TiN (Fm-3m), cleavage through a sheet of V on Ti sites in the (100) plane, 2.79 V per nm² or 1 per 4 primitive cells of the plane, neutral cell, cut between atomic planes 2.12 Å apart, with Ti and N outermost on both sides by DFT (r2SCAN) (remark: not checked against measurements) → relaxed ΔW_sep per V atom (bulk-to-surface E_seg, negative if embrittling) 0.14 eV, relative change in relaxed W_sep vs. the pure crystal 2.1 %, relaxed W_sep (total for the two surfaces) 3.02 J/m²